Calculated properties

We ran HSE06 on a defect pair of a carbon-for-silicon substitution and a silicon vacancy in beta-Si3N4 (charge 0, spin 1, about C1 symmetry, nucleus: N with 2 Si at 1.63 to 1.64 Å, 2.97 Å from the atom with the most spin) (remark: the ground state is unsure) and found that its smallest-magnitude principal value of the ¹⁴N hyperfine tensor is 5.08 MHz, its intermediate-magnitude principal value of the ¹⁴N hyperfine tensor is 5.48 MHz, its principal ¹⁴N hyperfine coupling constant of largest magnitude is 11.5 MHz and its core contribution to A_iso(¹⁴N) is -2.03 MHz.

When a defect pair of hydrogen in an interstitial position and interstitial nitrogen in 2H-AlN (charge -1, spin 1/2, about Cs symmetry, nucleus: N with 1 H at 1.01 Å and 3 Al at 1.78 to 1.95 Å, part of the defect, 2.0 Å from the atom with the most spin) is calculated with HSE06 (remark: this charge is never the stable one), the smallest-magnitude principal value of the ¹⁴N hyperfine tensor is 99.0 MHz, the intermediate-magnitude principal value of the ¹⁴N hyperfine tensor is 100 MHz, the principal ¹⁴N hyperfine coupling constant of largest magnitude is 127 MHz and the core contribution to A_iso(¹⁴N) is -6.72 MHz.

When a carbon-for-boron substitution in cubic BN (charge 0, spin 1/2, about C3v symmetry, nucleus: N with 3 B at 1.49 Å, 2.04 Å from the atom with the most spin) is calculated with HSE06 (remark: this charge is never the stable one), the smallest-magnitude principal value of the ¹⁴N hyperfine tensor is 67.8 MHz, the intermediate-magnitude principal value of the ¹⁴N hyperfine tensor is 67.8 MHz, the principal ¹⁴N hyperfine coupling constant of largest magnitude is 100 MHz and the core contribution to A_iso(¹⁴N) is -9.67 MHz.

We ran HSE06 on a defect pair of a nitrogen-for-oxygen substitution and a nitrogen-for-oxygen substitution in α-Al2O3 (charge +1, spin 1/2, about C1 symmetry, nucleus: N with 1 N at 1.42 Å and 3 Al at 1.93 to 2.05 Å, part of the defect and with the most spin) and found that its smallest-magnitude principal value of the ¹⁴N hyperfine tensor is -8.51 MHz, its intermediate-magnitude principal value of the ¹⁴N hyperfine tensor is -9.10 MHz, its principal ¹⁴N hyperfine coupling constant of largest magnitude is 78.6 MHz and its core contribution to A_iso(¹⁴N) is -28.8 MHz.